## MnP-type PdSi (Pnma)
r2SCAN with the coupling to phonons results
r2SCAN electronic specific heat coefficient γ, including any spin-orbit correction: 1.60 mJ/(mol K²)

## cubic Os2ScZr (Fm-3m)
Eliashberg theory (on r2SCAN's linear response, with PBEsol's spin-orbit correction) results
r2SCAN electronic specific heat coefficient γ, including any spin-orbit correction: 7.34 mJ/(mol K²)
superconducting transition temperature from anisotropic Eliashberg theory in r2SCAN, including any correction for spin-orbit coupling: 0.0 K
electron-phonon coupling strength: 0.28
r2SCAN superconducting transition temperature from isotropic Eliashberg theory including any spin-orbit correction: 0.0 K
λep⟨(ħω)²⟩ in r²SCAN, including any correction for spin–orbit coupling: 125 meV²
Allen–Dynes logarithmic average frequency: 18.2 meV